First-principles data

Hf2CSe (space group P63/mmc), (11-20) surface, 8.5 Å film | PBEsol | DOS within ~0.2 eV of EF: 0.558 states/eV per atom
rock-salt TaC, (001)-oriented surface, t_film = 6.7 Å | LDA | DOS within ~0.2 eV of EF: 0.343 states/eV per atom
Ag₄PdMg₅, slab cut parallel to the (101) plane, thickness ≈ 13 Å, indexed as {510} in the underlying cubic cell | vdW-DF2 | DOS within ~0.2 eV of EF: 0.333 states/eV per atom
FeCo3Ge (space group Cmcm) | MS-B86bl | DOS within ~0.2 eV of EF: 0.461 states/eV per atom | spin polarization near EF: -18.39 % | largest local magnetic moment (spin contribution): 2.880 Bohr magnetons
Ti2GaC MAX phase (space group P63/mmc), (10-10) surface, 10.5 Å film | r2SCAN | DOS within ~0.2 eV of EF: 0.599 states/eV per atom
Sn₂Lu (space group #63), (001)-oriented surface, t_film = 6.4 Å | BEEF-vdW | DOS within ~0.2 eV of EF: 0.767 states/eV per atom
IrCs₂ClBr₅ (space group #107), (100)-oriented surface, t_film = 3.7 Å | BEEF-vdW | DOS within ~0.2 eV of EF: 0.917 states/eV per atom | spin polarization near EF: -87.93 % | largest local magnetic moment (spin contribution): 0.595 Bohr magnetons
ZnCu₆ (space group #148), (10-11)-oriented surface, t_film = 8.5 Å | vdW-DF3-opt2 | DOS within ~0.2 eV of EF: 0.344 states/eV per atom
Sn2Si3C2Ge3 (space group I-4m2), (100) surface, 3.7 Å film | vdW-DF3-opt1 (remark: doubtful) | DOS within ~0.2 eV of EF: 0.357 states/eV per atom
Sn₅GaMg₄ (space group #123) | MS-B86bl | DOS within ~0.2 eV of EF: 0.416 states/eV per atom
Co2Pt2NiAl (space group C2/m) | PBEsol | DOS within ~0.2 eV of EF: 1.075 states/eV per atom | spin polarization near EF: -57.28 % | VRH shear modulus G: 89.23 GPa | polycrystalline Young's modulus (Hill): 236.4 GPa | largest local magnetic moment (spin contribution): 1.548 Bohr magnetons | Poisson's ratio (Hill): 0.325
Cu₂GeTe₃ (space group #44), (010)-oriented surface, t_film = 6.3 Å | LDA | DOS within ~0.2 eV of EF: 0.399 states/eV per atom
Ir₆NbTi₅ (space group #71), (010)-oriented surface, t_film = 10.5 Å | PBEsol | DOS within ~0.2 eV of EF: 0.609 states/eV per atom
RuCoCu2 (space group P4/mmm), (110) surface, 5.3 Å film | HSE06 | DOS within ~0.2 eV of EF: 0.336 states/eV per atom | spin polarization near EF: -10.93 % | largest local magnetic moment (spin contribution): 2.158 Bohr magnetons
TiSc₄As₅, slab cut parallel to the (100) plane, film thickness ~8 Å, {310}-oriented with respect to the parent cubic axes, Lu in place of the outermost Sc | HSE06 | DOS within ~0.2 eV of EF: 0.287 states/eV per atom
Al₂Zn₂Ca (space group #129), (110)-oriented surface, t_film = 8.3 Å | HSE06 (remark: doubtful) | DOS within ~0.2 eV of EF: 0.364 states/eV per atom